Calculated properties

Ti6Rh5Zn (space group C2/m)
functional: r2SCAN
EFG tensor eigenvalue Vzz for Zn: -0.97 ×10²¹ V/m²
η of the EFG at Zn: 0.62
abs(CQ) for Zn: 2.85 MHz
highest NQR transition frequency for Zn: 0.802 MHz

RbAg2NbBr8 (space group P-1)
functional: r2SCAN+rVV10
EFG tensor eigenvalue Vzz for Rb: -3.19 ×10²¹ V/m²
η of the EFG at Rb: 0.39
abs(CQ) for Rb: 10.3 MHz
highest NQR transition frequency for Rb: 5.28 MHz
EFG tensor eigenvalue Vzz for Ag: -6.51 ×10²¹ V/m²
η of the EFG at Ag: 0.96

Li3Mg4Cu (space group P4/mmm)
functional: r2SCAN
EFG tensor eigenvalue Vzz for Cu: 0.20 ×10²¹ V/m²
η of the EFG at Cu: 0.00
abs(CQ) for Cu: 1.04 MHz
highest NQR transition frequency for Cu: 0.521 MHz

Ni3TeO6 (space group R3)
functional: r2SCAN+U
EFG tensor eigenvalue Vzz for Te: 0.86 ×10²¹ V/m²
η of the EFG at Te: 0.00

CeAcPa2O8 (space group I-4m2)
functional: r2SCAN
EFG tensor eigenvalue Vzz for Ac: 12.5 ×10²¹ V/m²
η of the EFG at Ac: 0.17
EFG tensor eigenvalue Vzz for O: 1.74 ×10²¹ V/m²
η of the EFG at O: 0.80
abs(CQ) for O: 1.08 MHz
highest NQR transition frequency for O: 0.295 MHz

Ta5MnFe4 (space group P4/mmm)
functional: r2SCAN
EFG tensor eigenvalue Vzz for Mn: -0.22 ×10²¹ V/m²
η of the EFG at Mn: 0.00
abs(CQ) for Mn: 1.79 MHz
highest NQR transition frequency for Mn: 0.537 MHz

K6ZnBi5 (space group Pmmn)
functional: r2SCAN+rVV10
EFG tensor eigenvalue Vzz for Zn: 9.21 ×10²¹ V/m²
η of the EFG at Zn: 0.62
abs(CQ) for Zn: 27.2 MHz
highest NQR transition frequency for Zn: 7.65 MHz

Ag3Te2 (space group P-42_1m)
functional: r2SCAN+rVV10
EFG tensor eigenvalue Vzz for Te: -9.86 ×10²¹ V/m²
η of the EFG at Te: 0.87

Cs2TeOF4 (space group Cmcm)
functional: r2SCAN
EFG tensor eigenvalue Vzz for F: 9.10 ×10²¹ V/m²
η of the EFG at F: 0.28

C12H14CoN4O5Se2 (space group P-1)
functional: r2SCAN+rVV10
EFG tensor eigenvalue Vzz for Co: -17.0 ×10²¹ V/m²
η of the EFG at Co: 0.39
abs(CQ) for Co: 172 MHz
highest NQR transition frequency for Co: 36.3 MHz

SrNiRhGe2 (space group P4/nmm)
functional: r2SCAN
EFG tensor eigenvalue Vzz for Sr: -0.84 ×10²¹ V/m²
η of the EFG at Sr: 0.00
abs(CQ) for Sr: 6.19 MHz
highest NQR transition frequency for Sr: 1.03 MHz
EFG tensor eigenvalue Vzz for Rh: 2.96 ×10²¹ V/m²
η of the EFG at Rh: 0.00

La2CuGaS5 (space group Cmc2_1)
functional: r2SCAN
EFG tensor eigenvalue Vzz for Cu: 7.66 ×10²¹ V/m²
η of the EFG at Cu: 0.10
abs(CQ) for Cu: 40.8 MHz
highest NQR transition frequency for Cu: 20.4 MHz
EFG tensor eigenvalue Vzz for Ga: -2.56 ×10²¹ V/m²
η of the EFG at Ga: 0.97

ordered KNaTe0.5S0.5 (space group P4mm)
functional: r2SCAN+rVV10
EFG tensor eigenvalue Vzz for S: -0.98 ×10²¹ V/m²
η of the EFG at S: 0.00
abs(CQ) for S: 1.64 MHz
highest NQR transition frequency for S: 0.819 MHz

GaTiI4 (space group C2/m)
functional: r2SCAN+U+rVV10
EFG tensor eigenvalue Vzz for Ga: 0.91 ×10²¹ V/m²
η of the EFG at Ga: 0.84
abs(CQ) for Ga: 3.75 MHz
highest NQR transition frequency for Ga: 2.08 MHz
EFG tensor eigenvalue Vzz for Ti: 4.36 ×10²¹ V/m²
η of the EFG at Ti: 0.09

Ca2CuBe2P3 (space group P63/mmc)
functional: r2SCAN
EFG tensor eigenvalue Vzz for Ca: -0.83 ×10²¹ V/m²
η of the EFG at Ca: 0.00
abs(CQ) for Ca: 0.820 MHz
highest NQR transition frequency for Ca: 0.176 MHz
EFG tensor eigenvalue Vzz for Cu: 13.8 ×10²¹ V/m²
η of the EFG at Cu: 0.00

NaLiZnS2 (space group P3m1)
functional: r2SCAN
EFG tensor eigenvalue Vzz for Na: -0.144 ×10²¹ V/m²
η of the EFG at Na: 0.00
abs(CQ) for Na: 0.362 MHz
highest NQR transition frequency for Na: 0.181 MHz
EFG tensor eigenvalue Vzz for Li: 0.14 ×10²¹ V/m²
η of the EFG at Li: 0.00